Simulation summary

[r2SCAN meta-GGA] tetragonal La₂NiAg₂ (I4/mmm): volume = 23.1 A^3/atom
[r2SCAN meta-GGA] rhombohedral Zr₃Pt₂N₂ (R3̄m): mass density = 10.89 g/cm³, formation energy with respect to competing phases = 285 meV per atom, energy of cohesion = 6.76 eV/atom, density of states at the Fermi energy = 0.30 per eV per atom
[r2SCAN+U] triclinic Li₂FeW₃O₁₂ (P1̄): net magnetization = 0.00 μB per atom
[r2SCAN meta-GGA] HfTa2N2Se2 (P-3m1): calculated smallest direct band-gap energy Eg,dir = 1.06 eV
[r2SCAN meta-GGA] Cr2Te4O11 (P21/c), neutral Te vacancy, Te-rich: formation energy E_f = 4.28 eV
[RPBE] cubic ScMgNi₄ (F4̄3m), (111) face: Ead of H using RPBE = -0.67 eV, Ead of N using RPBE = -0.53 eV, RPBE adsorption energy difference E_ads(H) − E_ads(N) = -0.14 eV
[r2SCAN+rVV10] Ga4AsPS3 (Pca21): mass density = 4.07 g/cm³, formation energy with respect to competing phases = 20 meV per atom, energy of cohesion = 3.75 eV/atom
[r2SCAN meta-GGA] CsAlAs2SeS4 (P1): bulk elastic modulus = 16 GPa
[r2SCAN meta-GGA] In5Al7N7 (P3m1): calculated bandgap energy = 0.00 eV
[r2SCAN meta-GGA] monoclinic Zr₄C₂O (C2/m): mass density = 6.61 g/cm³, formation energy with respect to competing phases = 55 meV per atom, energy of cohesion = 7.26 eV/atom, density of states at the Fermi energy = 0.35 per eV per atom
[r2SCAN meta-GGA] Ac3Cu4Si4 (Immm), (017) surface: surface energy γ = 1.04 J m-2
[r2SCAN meta-GGA] monoclinic Sr₃Ir₅Te₁₃ (C2/m): volume = 29.2 A^3/atom